DFT results

We ran EAM (force field) on cubic AlCoNi (No. 216) (biaxially strained by -2.25% in the (001) plane, cell otherwise fixed) and found that its energy relative to the unstrained cell is 19.35 meV/atom and its mean in-plane stress, positive in tension is -10.53 GPa.